| compound | symmetry | system | theory | G-modulus [GPa] | E-modulus [GPa] |
|---|---|---|---|---|---|
| BaGdAu2Ge2 (barium gadolinium gold germanide) | P-3m1, #164 | - | r²SCAN | 35 | 91 |
| CsCl-type InTm | - | - | GGA-PBE | 20.3 | 54 |
| LiMgAlF6 (lithium magnesium aluminum fluoride) | P-31c, #163 | - | r²SCAN | 67.2 | 165 |
| ScRhPdSb (scandium rhodium palladium antimonide) | F-43m, #216 | - | r²SCAN | 19 | 56 |
| TbNiGe2 (terbium nickel germanide) | Cmcm, #63 | - | GGA-PBE | 42.4 | 111 |
| C2O6RbSc | R-3, #148 | - | r²SCAN | 24 | 61 |
| KIr3Te6 (potassium iridium telluride) | R-3, #148 | without spin polarization | r2SCAN+rVV10 | 11.2 | 29 |
| V3Fe intermetallic | Pm-3n, #223 | - | r²SCAN | 89 | 230 |
| cubic lithium titanium disulfide | - | - | GGA-PBE | 46 | 110 |
| alpha-Al4C4Si | - | - | GGA-PBE | 110.3 | 267 |
| HMn2O4 | Pmc2_1, #26 | - | r2SCAN+U | 69 | 171 |
| HoTa3WC5 (holmium tantalum tungsten carbide) | P6_3mc, #186 | - | GGA-PBE | 179.4 | 444 |